With LAK on r²SCAN geometries, we obtain for a hydroxyl's H at interstitial H (charge +1) in a-InGaZnO4 (low density, 5.24 g/cc) (remark: such values missed their lab check, which had only other elements; a learned potential made the glass; some sites aren't minima in HSE06; some sites include a lasting rearrangement of the glass) a ²H nuclear quadrupole coupling constant C_Q (mean absolute value, 31 sites) of 0.264 MHz, a magnitude of the ²H NQCC C_Q, lowest of 31 sites of 0.181 MHz, a largest absolute ²H quadrupole coupling constant C_Q among 31 sites of 0.304 MHz, a ²H C_Q magnitude std. dev. (1σ, 31 sites) of 0.034 MHz, a ²H nuclear quadrupole coupling constant C_Q for H on O coordinated to 1 Ga and 1 Zn (mean absolute value, 5 sites) of 0.244 MHz and a size of the quadrupole coupling C_Q of ²H (mean over the 4 sites where its O is bonded to 2 In) of 0.251 MHz. With HSE06 on r²SCAN geometries, we obtain for a hydroxyl's H at interstitial H (charge -1; with two electrons trapped on metals) in amorphous phase of In-Ga-Zn-O with 2:1:1 cation stoichiometry (remark: such values missed their lab check, which had only other elements; a learned potential made the glass; most sites may ionize in a larger cell; some sites aren't minima in HSE06; most sites include a lasting rearrangement of the glass; most sites are probably less stable than at charge +1) a ²H nuclear quadrupole coupling constant C_Q for H on O coordinated to 1 In and 1 Ga (mean absolute value, 4 sites) of 0.219 MHz, a size of the quadrupole coupling C_Q of ²H (mean over the 3 sites where its O is bonded to 1 In, 1 Ga and 1 Zn) of 0.265 MHz and a ²H nuclear quadrupole coupling constant C_Q for H on O coordinated to 1 In and 2 Zn (mean absolute value, 3 sites) of 0.193 MHz.